{"formula": "Sc3Ge7", "sg": "Cmmm", "case": "(010) surface", "xc": "r2SCAN", "surface energy [J/m2]": 0.82}
{"formula": "tetragonal Ga₂Ta₃", "sg": "P4/mbm", "case": "(111)-oriented surface", "xc": "r2SCAN", "surface energy [J/m2]": 2.57}
{"formula": "trigonal InZnLiF₆", "sg": "P321", "case": "(101̄0)-oriented surface", "xc": "r2SCAN", "surface energy [J/m2]": 0.68}
{"formula": "γ-Zn3(PO4)2", "sg": "P21/c", "case": "(13-1) surface", "xc": "r2SCAN", "surface energy [J/m2]": 0.72}
{"formula": "CuAl2-type Fe₂B", "case": "(103)-oriented surface", "xc": "r2SCAN", "surface energy [J/m2]": 2.86}
{"formula": "Sr2Au5Zn5", "sg": "Cmmm", "case": "(021) surface", "xc": "r2SCAN", "surface energy [J/m2]": 0.85}
{"formula": "hexagonal Rh₃Y₇", "sg": "P6₃mc", "case": "(101̄0)-oriented surface", "xc": "r2SCAN", "surface energy [J/m2]": 1.05}
{"formula": "Mn12Fe17", "sg": "I-43m", "case": "(110) surface", "xc": "r2SCAN", "surface energy [J/m2]": 2.07}